Calculated properties

BN (F-43m), platinum on the boron site (Pt_B) / DD-RSH-CAM / distance from the Pt atom to its nearest neighbour, N (charge +3) 1.84 Å / displacement of the Pt atom from the lattice site (charge +3) 0.04 Å / distance from the Pt atom to its nearest neighbour, N (charge +2) 1.86 Å / displacement of the Pt atom from the lattice site (charge +2) 0.07 Å / distance from the Pt atom to its nearest neighbour, N (charge +1) 1.85 Å / displacement of the Pt atom from the lattice site (charge +1) 0.25 Å